{"formula": "FePtCo6", "sg": "P4/mmm", "xc": "PBEsol", "ΔEf [eV atom⁻¹]": 0.00}
{"formula": "SnGeSi10", "sg": "Cm", "case": "-3% biaxial strain in the (100) plane", "xc": "MACE-MPA-0 (machine-learned potential)", "strain energy [meV atom⁻¹]": 22.15, "average in-plane stress (tensile positive) [GPa]": -5.517}
{"formula": "WO3", "sg": "Pm-3m", "case": "+1.6% biaxial strain in the (001) plane", "xc": "r²SCAN", "softest optical mode frequency at q = 0 (negative if unstable) [cm-1]": -349.3}
{"formula": "HfNbAlC", "sg": "P-3m1", "case": "+3% uniaxial deformation along [0001]", "xc": "PBE", "volume [Å³/atom]": 16.0}